Computed values

interstitial N at the coincidence interface of Al3Sc(111) with N-terminated WC-type TaN(0001) (1 solute per 0.87 nm², 1:4 surface unit cell match, twist angle 0°, TaN strain -1.6% and -1.6%) was studied in r2SCAN (remark: not checked against measurements; an idealized interface, with no sites tried inside the TaN; the conductor would break within itself first; the fracture surfaces are metastable), where its free-surface segregation energy from an interstitial site in bulk Al$_{3}$Sc (negative if bound), solute on the Al$_{3}$Sc fracture surface equals -0.73 eV.